Computed values

At the LAK on r2SCAN geometries level, InGaZnO4 (R3m) with Al on 6.25% of the In sites (7.7×10²⁰ cm⁻³) (crystal with Ga and Zn in separate layers, periodic array of neutral dopants, at the undoped r2SCAN lattice, no spin-orbit coupling) (remark: not checked against measurements) shows a number of free carriers per dopant in the host's bands of 0.00. At the LAK on r2SCAN geometries level, 3C-SiC:Ge (F-43m, [Ge] = 1.8×10²¹ cm⁻³, 3.7% of Si sites) (periodic neutral impurities, r2SCAN lattice of the undoped host, spin-orbit coupling neglected) (remark: not checked against measurements) shows a number of free carriers per dopant in the host's bands of 0.00. At the r²SCAN level, cubic In2O3 (space group Ia-3) in which Al replaces 3.12% of the In atoms (9.5×10²⁰ cm⁻³) (ordered neutral dopants, site CN = 6 (O neighbors), undoped-host lattice (r2SCAN), site sym. -3, w/o SOC) (remark: not checked against measurements; another form is close in energy, and other methods may prefer it) shows a number of free carriers per dopant in the host's bands of 0.00. At the TASK on r2SCAN geometries level, hexagonal SiC (4H, P6₃mc) containing 3.8×10²⁰ Ge atoms/cm³ in place of 0.781% of the C atoms (charge-neutral periodic doping, quasicubic site bonded to 4 silicon atoms, cell fixed to the undoped r2SCAN lattice, dopant site symmetry 3m, no spin-orbit interaction) (remark: not checked against measurements; another form is close in energy, and other methods may prefer it) shows a number of free carriers per dopant in the host's bands of 0.00. At the TASK on r2SCAN geometries level, InP (F-43m) with Bi on 6.25% of the P sites (1.2×10²¹ cm⁻³) (periodic array of neutral dopants, at the undoped r2SCAN+rVV10 lattice, no spin-orbit coupling) (remark: not checked against measurements) shows a number of free carriers per dopant in the host's bands of 0.00. At the HSE06 on r2SCAN geometries level, β-Ga2O3 (C2/m) with Al on 4.17% of the Ga sites (1.6×10²¹ cm⁻³) (periodic array of neutral dopants, site beside 6 O, at the undoped r2SCAN lattice, site symmetry m, no spin-orbit coupling) (remark: not checked against measurements; another form is close in energy, and other methods may prefer it) shows a number of free carriers per dopant in the host's bands of 0.00 and a calculated gap between the doped cell's filled and empty bands (at the sampled k-points) of 4.169 eV. At the TASK on r2SCAN geometries level, In-site-doped InP (F-43m) with 6.1×10²⁰ C atoms per cm³ (3.12% of that sublattice) (periodic array of neutral dopants, at the undoped r2SCAN+rVV10 lattice, site symmetry 3m, no spin-orbit coupling) (remark: not checked against measurements; another form is close in energy, and other methods may prefer it; one dopant per cell can't show mixed charge states) shows a number of free carriers per dopant in the host's bands of 0.00. According to LAK on r2SCAN geometries, β-Ga2O3 (C2/m) with S on 5.56% of the O sites (3.2×10²¹ cm⁻³) (periodic array of neutral dopants, site beside 3 Ga (1 of them tetrahedral), at the undoped r2SCAN lattice, no spin-orbit coupling) (remark: not checked against measurements) has a number of free carriers per dopant in the host's bands of 0.00. According to TASK on r2SCAN geometries, Ge (Fd-3m) with C on 0.781% of the Ge sites (3.4×10²⁰ cm⁻³) (periodic array of neutral dopants, at the undoped r2SCAN lattice, no spin-orbit coupling, conduction band edge taken at L) (remark: not checked against measurements) has a number of free carriers per dopant in the host's bands of 0.00. According to r²SCAN, rhombohedral (R3m) InGaZnO4 in which 4% of the Ga is replaced by Sb ([Sb] = 4.9×10²⁰ cm⁻³) (crystalline, Ga and Zn in distinct layers, ordered neutral dopants, lattice constants fixed at pristine r2SCAN values, SOC neglected) (remark: not checked against measurements; one dopant per cell can't show mixed charge states) has a number of free carriers per dopant in the host's bands of 0.00. At the r²SCAN level, C-doped Si3Ge (P-4m2, 6.25% of Ge sites substituted, 7.5×10²⁰ cm⁻³) (chemically ordered alloy, periodic neutral impurities, r2SCAN lattice of the undoped host, spin-orbit coupling neglected) (remark: not checked against measurements) shows a number of free carriers per dopant in the host's bands of 0.00. At the TASK on r2SCAN geometries level, SnO2 (P42/mnm) with Hf on 4.17% of the Sn sites (1.1×10²¹ cm⁻³) (periodic array of neutral dopants, at the undoped r2SCAN lattice, no spin-orbit coupling) (remark: not checked against measurements) shows a number of free carriers per dopant in the host's bands of 0.00. According to r²SCAN, Ge-substituted SnO2 (P42/mnm, Sn-site dopant fraction x = 4.17%, N_Ge = 1.1×10²¹ cm⁻³) (periodic neutral impurities, r2SCAN lattice of the undoped host, spin-orbit coupling neglected) (remark: not checked against measurements) has a number of free carriers per dopant in the host's bands of 0.00. At the r²SCAN level, Si-site-doped SiGe (F-43m) with 3.7×10²⁰ N atoms per cm³ (1.56% of that sublattice) (chemically ordered alloy, periodic neutral impurities, r2SCAN lattice of the undoped host, spin-orbit coupling neglected) (remark: not checked against measurements; one dopant per cell can't show mixed charge states) shows a number of free carriers per dopant in the host's bands of 0.00. According to LAK on r2SCAN geometries, C2/m β-Ga2O3 with 8.33% La-for-Ga substitution (3.2×10²¹ dopants per cm³) (neutral dopants periodically arranged on sites with 6-fold oxygen coordination, undoped lattice constants from r2SCAN, SOC omitted) (remark: not checked against measurements) has a number of free carriers per dopant in the host's bands of 0.00. According to HSE06 on r2SCAN geometries, In-site-doped InAs (F-43m) with 5.6×10²⁰ B atoms per cm³ (3.12% of that sublattice) (periodic doping, neutral charge state, lattice vectors held at pristine r2SCAN+rVV10 values, SOC off) (remark: not checked against measurements) has a number of free carriers per dopant in the host's bands of 0.00, a calculated band gap of the undoped host of 0.381 eV and a calculated gap between the doped cell's filled and empty bands (at the sampled k-points) of 0.264 eV.